| Formula | Space group | Functional | Result |
|---|---|---|---|
| SrAgH₃ | Pm-3m | DFT-r2SCAN | volume 12 Å³ per atom |
| InIO₄ | Cmcm | r²SCAN+rVV10 | calculated band gap 3.2 eV |
| LiAg₂Al₅ | R-3m | DFT-r2SCAN | density 4.60 g/cm³; energy above competing phases 68 meV/atom; cohesive energy 3.20 eV/atom; states at Fermi level 0.31 per eV per atom |
| Li₂Cd₂Zn | P4/m | DFT-r2SCAN | share of sunlight that a flat surface absorbs 20 %; plasmonic quality −ε1/ε2 at 250 nm 2.10; reflectance at 250 nm 70 %; transmittance of daylight through a film 10 nm thick 19 %; contrast of the reflectance between polarisations at 250 nm 1 points |